## reaction Rh(Me-amd)(CO)2* → Rh(Me-amd)(CO)* + CO* on Rh(111) precovered with 5.1 C2H5 per nm², 1.57 nm² cell, Me-amd: N,N'-dimethylacetamidinate
harmonic transition-state theory on RPBE//rev-vdW-DF2 results
remark: any barrier to entering the layer is left out; may be too fast, as any rise to the separated fragments isn't counted
log10 of the reaction probability per collision from the gas (300 °C, if the layer doesn't block it): -24.1

## the reaction Mo((CH3)3CN)2(N(CH3)2)2* → Mo((CH3)3CN)(N(CH3)2)2* + (CH3)3CN* on Mo(110) precovered with 14.3 Zn per nm², 1.75 nm² cell
harmonic transition-state theory on RPBE//rev-vdW-DF2 results
remark: may be too fast, as any rise to the separated fragments isn't counted
log10 of the reaction probability per collision from the gas (300 °C): -47.5

## SiH$_3$N(CH$_3$)$_2$* → SiH$_2$N(CH$_3$)$_2$* + H* on the Si-terminated NiSi$_2$(111) surface with 1.7 PF$_3$/nm² preadsorbed, in-plane cell area 1.15 nm²
harmonic transition-state theory on RPBE//rev-vdW-DF2 results
remark: the barrier may be too high, as the path starts above the reactants' lowest state; the saddle has no imaginary mode on a rigid slab; any barrier to entering the layer is left out; may be too fast, as any rise to the separated fragments isn't counted
log10 of the reaction probability per collision from the gas (300 °C, if the layer doesn't block it): -10.2

## CH$_3$CH$_2$OH* → CH$_2$CH$_2$OH* + H* on Ru(0001) precovered with 9.8 O/nm², in-plane cell area 1.02 nm²
harmonic transition-state theory on r2SCAN+rVV10//rev-vdW-DF2 results
remark: the same calculation in rev-vdW-DF2 missed its lab check on clean surfaces' barriers; any barrier to entering the layer is left out
log10 of the reaction probability per collision from the gas (300 °C, if the layer doesn't block it): -0.7

## dissociation of Ti(CH$_3$)Cl$_3$* into Ti(CH$_3$)Cl$_2$* and Cl* on the Si-terminated C54 TiSi$_2$(111) surface precovered with 5.9 I atoms/nm², in-plane cell area 1.36 nm²
harmonic transition-state theory on RPBE//rev-vdW-DF2 results
remark: the layer has a lower arrangement that the search missed; any barrier to entering the layer is left out; may be too fast, as any rise to the separated fragments isn't counted
log10 of the reaction probability per collision from the gas (300 °C, if the layer doesn't block it): -15.0

## Co(CO)$_3$(NO)* → Co(CO)$_2$(NO)* + CO* over CoAl(110) terminated by Al and Co, CH$_3$ precoverage 4.4 nm⁻², in-plane cell area 0.91 nm²
harmonic transition-state theory on r2SCAN+rVV10//rev-vdW-DF2 results
remark: the same calculation in rev-vdW-DF2 missed its lab check on clean surfaces' barriers; the saddle has no imaginary mode on a rigid slab; the layer rearranges into a higher form than its reference, and a lower one may exist; the slab's lower magnetic state isn't used; may be too fast, as any rise to the separated fragments isn't counted; further bonds break past the saddle
log10 of the reaction probability per collision from the gas (300 °C, if the layer doesn't block it): 0.0

## reaction Ir(CH2CHCHCH2)(Cp)* → Ir(Cp)* + CH2CHCHCH2* on Ir(211) precovered with 7.7 CO per nm², in-plane cell area 1.82 nm²
harmonic transition-state theory on RPBE//rev-vdW-DF2 results
remark: the saddle has no imaginary mode on a rigid slab; may be too fast, as any rise to the separated fragments isn't counted
log10 of the reaction probability per collision from the gas (300 °C, if the layer doesn't block it): -16.2

## RuCl4* → RuCl3* + Cl* on Ru/Si-terminated CsCl-type RuSi(110) with 4.1 I/nm² preadsorbed, surface cell area 0.97 nm²
harmonic transition-state theory on optB88-vdW//rev-vdW-DF2 results
remark: the same calculation in rev-vdW-DF2 missed its lab check on clean surfaces' barriers; the saddle has no imaginary mode on a rigid slab; the layer rearranges into a higher form than its reference, and a lower one may exist; may be too fast, as any rise to the separated fragments isn't counted
log10 of the reaction probability per collision from the gas (300 °C, if the layer doesn't block it): 0.0

## the reaction SiCl4* → SiCl3* + Cl* on Si-terminated PtSi(011) (axes b < a < c) precovered with 3.8 CH3 per nm², 1.58 nm² cell
harmonic transition-state theory on RPBE//rev-vdW-DF2 results
remark: the saddle is mainly another motion than the bond's breaking; may be too fast, as any rise to the separated fragments isn't counted
log10 of the reaction probability per collision from the gas (300 °C, if the layer doesn't block it): -13.5

## SiH$_3$N(CH$_3$)$_2$(ads) → N(CH$_3$)$_2$(ads) + SiH$_3$(ads) on Si-terminated WSi$_2$(112) (tetragonal phase) precovered with 4.8×10¹⁴ CH$_3$ per cm², in-plane cell area 1.24 nm²
harmonic transition-state theory on RPBE//rev-vdW-DF2 results
remark: the layer rearranges into a higher form than its reference, and a lower one may exist; may be too fast, as any rise to the separated fragments isn't counted
log10 of the reaction probability per collision from the gas (300 °C, if the layer doesn't block it): -29.4

## reaction AlH(CH3)2* → Al(CH3)2* + H* on Al-terminated γ-TiAl(110) precovered with 7.3 I per nm², in-plane cell area 1.37 nm²
harmonic transition-state theory on rev-vdW-DF2 results
remark: this method missed its lab check on clean surfaces' barriers; the layer has a lower arrangement that the search missed; the surface itself rearranges; counts from the reactant's rearranged layer; the search may have missed a lower arrangement of the layer; may include a further rebuilding of the surface; the barrier may be too low, as DFT didn't follow the whole path; any barrier to entering the layer is left out
log10 of the reaction probability per collision from the gas (300 °C, if the layer doesn't block it): -0.7

## reaction Ni(iPr-dad)2* → Ni(iPr-dad)* + iPr-dad* on Ni/Si-terminated NiSi(111) precovered with 3.9 Cl per nm², 1.54 nm² cell, iPr-dad: 1,4-diisopropyl-1,4-diazabutadiene
harmonic transition-state theory on optB88-vdW//rev-vdW-DF2 results
remark: the same calculation in rev-vdW-DF2 missed its lab check on clean surfaces' barriers; the search may have missed a lower arrangement of the layer; may be too fast, as any rise to the separated fragments isn't counted
log10 of the reaction probability per collision from the gas (300 °C, if the layer doesn't block it): -5.1

## SiH$_2$Cl$_2$* → SiHCl$_2$* + H* on the Si-terminated TaSi$_2$(10-12) surface with 7.9 CH$_3$O/nm² preadsorbed, in-plane cell area 1.53 nm²
harmonic transition-state theory on RPBE//rev-vdW-DF2 results
remark: the layer has a lower arrangement that the search missed; the surface itself rearranges; counts from the reactant's rearranged layer; the top may be too high, as its layer is in a higher form than the reactant's; the search may have missed a lower arrangement of the layer; may include a further rebuilding of the surface; the barrier may be too low, as DFT didn't follow the whole path
log10 of the reaction probability per collision from the gas (300 °C, if the layer doesn't block it): -24.5

## the reaction Sc(Me-amd)Cp2* → Sc(Me-amd)(Cp)* + (Cp)* on Al/Sc-terminated Al3Sc(111) precovered with 10.3 Sc per nm², 2.03 nm² cell, Me-amd: N,N'-dimethylacetamidinate
harmonic transition-state theory on r2SCAN+rVV10//rev-vdW-DF2 results
remark: the same calculation in rev-vdW-DF2 missed its lab check on clean surfaces' barriers; the path may rise further; only an estimate, as no saddle converged; may be too fast, as any rise to the separated fragments isn't counted
log10 of the reaction probability per collision from the gas (300 °C): 0.0

## elementary step Co(CH$_2$CHCH$_2$)(CO)$_3$* → Co(CH$_2$CHCH$_2$)(CO)$_2$* + CO* on CoSi(100) (Co/Si termination) precovered with 6.4 Cl per nm², in-plane cell area 1.56 nm²
harmonic transition-state theory on optB88-vdW//rev-vdW-DF2 results
remark: the same calculation in rev-vdW-DF2 missed its lab check on clean surfaces' barriers; the barrier may be too high, as the path starts above the reactants' lowest state; the saddle has no imaginary mode on a rigid slab; the surface itself rearranges; the layer rearranges into a higher form than its reference, and a lower one may exist; may be too fast, as any rise to the separated fragments isn't counted
log10 of the reaction probability per collision from the gas (300 °C, if the layer doesn't block it): -11.3

## AlCl3* → AlCl2* + Cl* on Al/Ni-terminated NiAl(110) with 3.0 Me-amd per nm², 1.64 nm² cell, Me-amd: N,N'-dimethylacetamidinate
harmonic transition-state theory on r2SCAN+rVV10//rev-vdW-DF2 results
remark: the same calculation in rev-vdW-DF2 missed its lab check on clean surfaces' barriers; any barrier to entering the layer is left out; may be too fast, as any rise to the separated fragments isn't counted
log10 of the reaction probability per collision from the gas (300 °C, if the layer doesn't block it): 0.0

## MoCl$_5$(a) → MoCl$_4$(a) + Cl(a) on Si-terminated t-MoSi$_2$(112) predosed to a coverage of 5.6 I atoms/nm², in-plane cell area 1.24 nm²
harmonic transition-state theory on RPBE//rev-vdW-DF2 results
remark: the surface itself rearranges; the layer rearranges into a higher form than its reference, and a lower one may exist; the search may have missed a lower arrangement of the layer; any barrier to entering the layer is left out
log10 of the reaction probability per collision from the gas (300 °C, if the layer doesn't block it): -24.3

## reaction CO* → C* + O* on Si-terminated NbSi2(10-12) precovered with 11.7 O per nm², in-plane cell area 1.53 nm²
harmonic transition-state theory on optB88-vdW//rev-vdW-DF2 results
remark: the same calculation in rev-vdW-DF2 missed its lab check on clean surfaces' barriers; the layer has a lower arrangement that the search missed; the surface itself rearranges; may include a further rebuilding of the surface; any barrier to entering the layer is left out
log10 of the reaction probability per collision from the gas (300 °C, if the layer doesn't block it): 0.0

## loss of C$_2$H$_5$ from adsorbed Al(C$_2$H$_5$)$_3$, giving Al(C$_2$H$_5$)$_2$* and C$_2$H$_5$*, on Al-terminated RuAl(100) already carrying 7.4 CO per nm², in-plane cell area 1.07 nm²
harmonic transition-state theory on optB88-vdW//rev-vdW-DF2 results
remark: the same calculation in rev-vdW-DF2 missed its lab check on clean surfaces' barriers; the barrier may be too high, as the path starts above the reactants' lowest state; the surface itself rearranges; the layer rearranges into a higher form than its reference, and a lower one may exist; any barrier to entering the layer is left out; an earlier saddle may be higher; may be too fast, as any rise to the separated fragments isn't counted
log10 of the reaction probability per collision from the gas (300 °C, if the layer doesn't block it): -2.7